HSE06 hybrid DFT gives AsGaInP [#160] (biaxially strained by -1.5% in the (0001) plane) a calculated energy band gap of 0.85 eV.